First-principles data

Compound	System	Method	Remark	Result
gas-phase reaction ZnCl(OtBu) → ZnCl(OH) + Me2C=CH2	-	transition-state theory on ωB97M(2)//PBE0-D3(BJ)	not checked against measurements	log10[k∞(200 °C)/s⁻¹] -13.3; log10[k∞(300 °C)/s⁻¹] -8.5; log10[k∞(400 °C)/s⁻¹] -5.1
a-BN with sp² hybridization	one N2 molecule, at one cell's bottleneck, in a ring of 8 B and 8 N atoms, centred 2.1 Å from the nearest atom of the undisturbed glass, closest contact N to B 1.97 Å	r²SCAN+rVV10	not checked against measurements; the glass is a bond-switching model; for the intact gas, which may also react with the glass	energy barrier for permeation from the gas phase to the highest saddle point on the most favourable path through the glass 1.60 eV; energy barrier for diffusion along the easiest path through the glass (highest point minus lowest-energy site) 1.56 eV; zero-point energy correction to the permeation barrier 0.06 eV
gas-phase reaction Hf(NEt2)(OMe)3 → Hf(NHEt)(OMe)3 + C2H4	-	ωB97M(2)//PBE0-D3(BJ)	not checked against measurements	ΔH‡ (298 K), one step 275.4 kJ/mol
thermal ALD of Ru on Ru(0001) from RuF5, then CH3CH2OH	doses: 10 Pa for 2 s then 100 Pa for 10 s, with 5 s purges	a mean-field microkinetic model on r²SCAN+rVV10//rev-vdW-DF2 (worse than guessing on published processes)	this model missed its lab check; no growth of Ru, with solid C favoured; that may be false, as this functional puts deposition too far uphill; the outcome rests on a by-product's vapour pressure, which is very unsure; the cycles swing, perhaps falsely, and their mean is taken	net growth per cycle of ruthenium at a deposition temperature of 200 °C 0.13 atoms/nm²
polar orthorhombic (space group No. 29, Pca2_1) Hf0.5Zr0.5O2 containing V on 12.5% of cation sites and compensating cation-site vacancies on 3.12% of cation sites	stress-free cell, one SQS of composition Zr14Hf13V4O64, uniform +P to -P reversal, polar ↔ spacer layers	LDA	not checked against measurements	ΔE between final and initial polarization states, E_final − E_initial, with dopants kept on their original sites 28.9 meV per formula unit; spontaneous polarization Ps (half the switched charge along c) 49.1 μC cm⁻²
CH2CH* + O* → C2H2* + OH* on Co(0001)	-	harmonic transition-state theory on RPBE//rev-vdW-DF2	-	log10 of the forward rate coefficient in s⁻¹ per surface site at 200 °C, for unit coverages of the reactants 4.1; log10 of the forward rate coefficient in s⁻¹ per surface site at 300 °C, for unit coverages of the reactants 5.7; log10 of the forward rate coefficient in s⁻¹ per surface site at 400 °C, for unit coverages of the reactants 6.8; base-10 logarithm of the per-site reverse rate constant in s⁻¹ at 300 °C and unit coverages 2.1
ring-C6 adsorbed on Ir(111)	ring-C6: a ring of bare carbon atoms	rev-vdW-DF2	-	shortest adsorbate-to-substrate C–Ir bond distance 2.04 Å; d_max(C-C) within the adsorbate 1.47 Å
protonolysis reaction Al(CH3)3(g) + N2H4(g) → Al(NH2NH)(CH3)2(g) + CH4(g)	-	transition-state theory with Eckart tunneling on ωB97M-V//ωB97X-D3(BJ)	this method missed its lab check on rates	log₁₀ reaction probability per collision (100 °C, high-pressure limit) -7.3; log₁₀ reaction probability per collision (200 °C, high-pressure limit) -6.8; log₁₀ reaction probability per collision (300 °C, high-pressure limit) -6.4; log₁₀ reaction probability per collision (400 °C, high-pressure limit) -6.1
rearranged surface-fluorinated wz-ZnO(10-10) slab bearing F, with a further 2 F substituted for each of 4.5 O atoms per nm²	removal of one surface atom as ZnF2(g), A = 1.34 nm² per surface cell	HSE06//r²SCAN+rVV10	not checked against measurements; a rebuilt layer, which a real surface needn't reach; an upper bound	energy required for removal at the least strongly held site found, any ligands being taken from the surface 2.73 eV
amorphous SiO2 with 4.1 OH per nm²	reaction [CHO2]* + Ru(tmm)(CO)3 → [CHO2]Ru(tmm)(CO)2* + CO (Ru(tmm)(CO)3 = tricarbonyl(trimethylenemethane)ruthenium) at a full inhibitor layer of HCOOH (bound by HCOOH + OH* → CHO2* + H2O; 4.1 per nm²), less one molecule per cell,, 1.45 nm² cell	r²SCAN+rVV10	an unconfirmed saddle; one patch of a glass that a learned potential made; the slab has a lower form	Bader charge of the reacting O atom at the transition state -1.20 e; Bader charge of the reacting Ru atom at the transition state 0.89 e; Bader charge of the reacting C atom at the transition state 1.13 e
N in place of one Al atom in the top plane of the Al/Ru-terminated RuAl(110) surface	N relaxes off the site	RPBE on rescaled rev-vdW-DF2 geometries	the same calculation in rev-vdW-DF2 missed its lab check on pure metals; metastable, as the impurity lies lower away from the site	substitution energy E_sub with NH3 gas minus 3/2 H2 as the N reservoir and solid Al as the Al reservoir 3.45 eV; segregation energy E_seg with respect to the same type of site at a depth of 4.2 Å (negative if this site is favoured) -1.39 eV
OH-terminated amorphous Al2O3 (7.2 OH nm⁻²)	tetrakis(dimethylamido)hafnium adsorbed on a full inhibitor layer of butylphosphonic acid (bound by BuPO3H2 + OH* → PC4H10O3* + H2O; 5.4 per nm²), slab cell with a surface area of 1.11 nm²	r²SCAN+rVV10	one patch of a glass that a learned potential made; the reference layer relaxed to a lower form; the slab has a lower form	nearest-neighbour distance from the molecule's Hf to inhibitor H 2.97 Å; precursor Hf height above the top non-hydrogen atom of the undisturbed layer 1.3 Å; Bader charge of the adsorbate 0.02 e